r2SCAN+rVV10 run on RaErAgTe3 (space group #63) finished: nearest-neighbour Ag–Te distance = 2.78 Å, nearest-neighbour Er–Te distance = 3.07 Å, nearest-neighbour Ra–Te distance = 3.55 Å
r2SCAN meta-GGA run on NaEuTlSn (space group F-43m) finished: nearest-neighbour Eu–Sn distance = 3.34 Å, nearest-neighbour Eu–Tl distance = 3.34 Å, nearest-neighbour Na–Tl distance = 3.34 Å